First-principles data

Calculations on Co15Ni2Sn [P4/mmm] with DFT-r2SCAN (remark: the magnetic order is undecided) yield a magnetic moment of 1.54 μB per atom.
Calculations on ErRh3Si2 [Imma] (elements: metals) with DFT-r2SCAN yield an energy of the cheapest swap of two unlike atoms of 3.50 eV.
Calculations on Mg3V4Ru8Ge [Pm-3m] with PBEsol, with faces that a learned potential relaxed and DFT didn't yield a formation energy of a 5 nm particle, from slabs that a learned potential relaxed and DFT didn't of 0.064 eV per atom.
Calculations on Mg₂Ga₄O₂S₅Cl₂ [No. 164] with DD-RSH-CAM yield a calculated band gap by DD-RSH-CAM of 2.37 eV.
With DFT-r2SCAN, we obtain for the (10-10) surface of GeSi2N4 [R-3] a surface energy of 2.00 J/m².
With r2SCAN+U, we obtain for Cs₂LiFe(AsO₄)₂ [No. 7] a magnetic moment of 0.00 μB per atom.
With DFT-HSE06, we obtain for CsGd₂AlTa₂O₁₀ [No. 14] a calculated band gap of 4.91 eV.
Calculations on Sr₂Pd₂In [No. 15] with r2SCAN+rVV10 yield a formation energy of -0.70 eV per atom.